Calculated properties

Calculations on the gas-phase dissociative electron attachment e⁻ + GeOF → GeF + O⁻ with r2SCAN-D4//ωB97X-D3(BJ) (remark: not checked against measurements) yield a 0 K thermochemical limit for the reaction of 2.78 eV.
With PBE0-D3(BJ)//ωB97X-D3(BJ), we obtain for the gas-phase dissociative ionization e⁻ + GeMeBr3 → GeBr3⁺ + CH3 + 2 e⁻ (remark: not checked against measurements) a 0 K thermochemical limit for the reaction of 11.21 eV.
Calculations on the reaction SiH3(NH2)(g) + e⁻ → SiH2(NH2)⁺(g) + H⁻(g) + e⁻ with B2GP-PLYP-D3(BJ)//ωB97X-D3(BJ) (remark: not checked against measurements) yield a 0 K thermochemical limit for the reaction of 9.88 eV.
Calculations on the gas-phase dissociative ionization e⁻ + SiMe3 → SiMe2 + CH3⁺ + 2 e⁻ with r2SCAN-D4//ωB97X-D3(BJ) (remark: not checked against measurements) yield a 0 K thermochemical limit for the reaction of 12.95 eV.
Calculations on LaF2⁻ formation by electron attachment to gas-phase LaF3 with loss of a neutral fluorine atom with B2GP-PLYP-D3(BJ)//ωB97X-D3(BJ) (remark: not checked against measurements) yield a 0 K thermochemical limit for the reaction of 5.68 eV.
Calculations on the gas-phase dissociative electron attachment e⁻ + GaHMeCl → GaHMe⁻ + Cl with PBE0-D3(BJ)//ωB97X-D3(BJ) (remark: not checked against measurements) yield a 0 K thermochemical limit for the reaction of 3.64 eV.
Calculations on the gas-phase ion-pair formation e⁻ + Ta(NEt)Cl3 → Ta(NEt)Cl2⁺ + Cl⁻ + e⁻ with r2SCAN-D4//ωB97X-D3(BJ) (remark: not checked against measurements) yield a 0 K thermochemical limit for the reaction of 9.10 eV.
With B2GP-PLYP-D3(BJ)//ωB97X-D3(BJ), we obtain for the gas-phase dissociative ionization e⁻ + Hf(OMe)3 → Hf(OMe)2⁺ + OCH3 + 2 e⁻ (remark: not checked against measurements) a 0 K thermochemical limit for the reaction of 11.03 eV.
With r2SCAN-D4//ωB97X-D3(BJ), we obtain for the gas-phase dissociative electron attachment e⁻ + GaMe2(NEt2) → GaMe2 + NEt2⁻ (remark: not checked against measurements) a 0 K thermochemical limit for the reaction of 2.53 eV.
With ωB97M-V//ωB97X-D3(BJ), we obtain for gas-phase negative ion formation via e⁻ + ZrF4(OH2) → ZrF3(OH2) + F⁻ (remark: not checked against measurements) a 0 K thermochemical limit for the reaction of 3.39 eV.
With ωB97M-V//ωB97X-D3(BJ), we obtain for the gas-phase dissociative electron attachment e⁻ + Si(nBu)Cl3 → Si(nBu)Cl2 + Cl⁻ (remark: not checked against measurements) a 0 K thermochemical limit for the reaction of 1.30 eV.
Calculations on the gas-phase reaction e + Ni(CO)(PF3) → PF3⁺ + Ni(CO) + 2e with ωB97M-V//ωB97X-D3(BJ) (remark: not checked against measurements) yield a 0 K thermochemical limit for the reaction of 12.93 eV.
Calculations on dissociative ionization of gaseous MgClI into MgI + Cl⁺ + 2 e⁻ by electron impact with ωB97M-V//ωB97X-D3(BJ) (remark: not checked against measurements) yield a 0 K thermochemical limit for the reaction of 17.75 eV.
Calculations on the gas-phase ion-pair formation e⁻ + AlH(NMe2)2 → Al(NMe2)2⁺ + H⁻ + e⁻ with ωB97M-V//ωB97X-D3(BJ) (remark: not checked against measurements) yield a 0 K thermochemical limit for the reaction of 9.19 eV.
Calculations on the reaction InH3(NH3)(g) + e⁻ → InH2(NH3)⁺(g) + H⁻(g) + e⁻ with B2GP-PLYP-D3(BJ)//ωB97X-D3(BJ) (remark: not checked against measurements) yield a 0 K thermochemical limit for the reaction of 8.14 eV.
Calculations on the gas-phase ion-pair formation e⁻ + InMe2(NHMe) → InMe2⁻ + NHMe⁺ (rearranged) + e⁻ with r2SCAN-D4//ωB97X-D3(BJ) (remark: not checked against measurements) yield a 0 K thermochemical limit for the reaction of 7.71 eV.